Calculated properties

When the splitting of surface-bound CH2OH into surface-bound CHOH and one hydrogen adatom on the molybdenum/silicon-terminated (110) face of tetragonal MoSi2 is calculated with rev-vdW-DF2 (remark: not checked against measurements), the reaction energy (each species adsorbed separately) is 0.19 eV.
When the reaction Ge2H5* → GeH2* + GeH3* (decomposition of an adsorbed fragment; the group's GeH3 moves to a surface Si atom that is bonded to its site, and its Ge atom bonds to a surface Si atom that is bonded to its site) at neighbouring atoms of two dimers in one row (Si-Ge2H5 and Si-H) on (001)-(2×1) surface of Si, clean away from the reaction site (A = 2.36 nm² per surface cell) is calculated with HSE06-D3(BJ)//r²SCAN+rVV10 (remark: not checked against measurements; the reference surface relaxed to a lower form), the reaction energy (to the product, at the best site found) is -0.83 eV.